Computed values

r2SCAN predicts that the RuSr2KO5 (010) surface (Immm) (thickness t = 9.1 Å) (remark: not the ground state) has a surface energy of 1.08 J/m2. HSE06 gives the ordered Mg0.5Cd0.25Zn0.25Se (100) surface (I-42m) (thickness t = 14.8 Å) a surface energy of 1.06 J/m2. vdW-DF3-opt2 gives the ZnCa2O3 (010) surface (Immm) (thickness t = 14.0 Å) (remark: doubtful: it includes the strain energy of another functional's geometry) a surface energy of 0.78 J/m2. LDA predicts that the CuUAs2 (100) surface (P4/nmm) (thickness t = 7.8 Å) (remark: doubtful: it includes the strain energy of another functional's geometry) has a surface energy of 1.47 J/m2. HSE06 gives the (10-10) surface of Ba2CuZn (P63/mmc) (7.7 Å film) (remark: doubtful: it includes the strain energy of another functional's geometry) a surface energy of 0.52 J/m2. PBEsol predicts that the (100) surface of Ru2Co2NiSi10 (C2/m) (9.1 Å film) has a surface energy of 2.09 J/m2. HSE06 predicts that the (11-20) facet of MoAs (molybdenum monoarsenide) (P-6m2) (thickness t = 10.0 Å) (remark: doubtful: it includes the strain energy of another functional's geometry) has a surface energy of 2.20 J/m2. PBEsol+SOC predicts that the Co2YLa (010) surface (Amm2) (thickness t = 4.0 Å) (remark: doubtful: it includes the strain energy of another functional's geometry) has a surface energy of 1.27 J/m2.